Computed values

compound  symmetry  system  functional  remark  result
MnP-type ZrTe  -  at 3 GPa  DFT-HSE06  -  D(E) averaged from about 0.2 eV below to about 0.2 eV above E<sub>F</sub> 0.312 states/eV per atom
BePbHgSe3  Cm  -  DFT-PBEsol  -  enthalpy of formation -0.36 eV per atom
Au<sub>5</sub>Ni<sub>4</sub>  C2/m, #12  ferromagnetically ordered  DFT-PBEsol  doubtful  spin polarization ratio near the Fermi energy -29.76 %
AgNiCuAl  Pmmm, #47  -  DFT-HSE06  -  D(E) averaged from about 0.2 eV below to about 0.2 eV above E<sub>F</sub> 0.281 states/eV per atom; Fermi-surface average of v<sub>F</sub> 8.994 10⁵ m/s